First-principles data

With HSE06, we obtain for Sr2Ag4Sn3Ge (P-4m2) a theoretical energy gap of 0.00 eV.
Calculations on ZrHfEuRaO6 (F-43m) with HSE06 yield a theoretical energy gap of 2.81 eV.
Calculations on CaAg2Bi2 (Cmcm) with HSE06 yield a theoretical energy gap of 0.00 eV.
Calculations on LuK3Cl6 (R-3) with HSE06 yield a theoretical energy gap of 6.67 eV.
Calculations on IrCoZrSc (F-43m) with r2SCAN yield a theoretical energy gap of 0.00 eV.
Calculations on KTmSe2 (R-3m) with r²SCAN+rVV10 (remark: 4f levels left out) yield a theoretical energy gap of 2.30 eV.
With HSE06, we obtain for BaMgSe2O8 (R-3) a theoretical energy gap of 5.93 eV.
With HSE06, we obtain for LiDy2CuO2Se2 (P-4m2) (remark: 4f levels left out) a theoretical energy gap of 2.94 eV.
With r2SCAN, we obtain for Mo3ZrMgO12 (Pna2_1) a theoretical energy gap of 3.93 eV.
With HSE06, we obtain for FeMg2F6 (P4_2/mnm) a theoretical energy gap of 4.34 eV.
With HSE06, we obtain for V4BiEu3O16 (C222) a theoretical energy gap of 2.99 eV.
Calculations on Zn12Pt7Ba2 (P-6) with r2SCAN yield a theoretical energy gap of 0.00 eV.
With HSE06, we obtain for EuLuAgTe3 (Cmcm) a theoretical energy gap of 1.19 eV.
Calculations on Zn2LuNaF8 (I422) with HSE06 yield a theoretical energy gap of 6.96 eV.
Calculations on Pt14CrMo (P4/mmm) with r2SCAN yield a theoretical energy gap of 0.00 eV.
Calculations on Mg2GeSe4 (I-42m) with HSE06 yield a theoretical energy gap of 2.62 eV. In the lab, Mg2GeSe4 (orthorhombic, Pnma) shows a band gap of 2.02 eV (single crystal).
Calculations on SrDyF5 (C2/c) with HSE06 (remark: 4f levels left out) yield a theoretical energy gap of 9.48 eV.
Calculations on CoO2H2 (C2/m) with HSE06 yield a theoretical energy gap of 4.11 eV.
Calculations on NiWO(PO4)2 (Pnma) with HSE06 yield a theoretical energy gap of 3.11 eV.
Calculations on ordered Cs0.5Na0.5NO3 (C2/c) with HSE06 yield a theoretical energy gap of 5.38 eV.
Calculations on ThTlTe2Br (P2_1/m) with HSE06 yield a theoretical energy gap of 1.90 eV.
Calculations on Sr3RaBr8 (I4/mmm) with HSE06 yield a theoretical energy gap of 5.32 eV.
With HSE06, we obtain for UCsCl5 (C2/c) a theoretical energy gap of 3.35 eV.
With HSE06, we obtain for BeSe (P-3m1) a theoretical energy gap of 3.79 eV. Experimentally, BeSe (F-43m) has a band gap of 4.2 eV.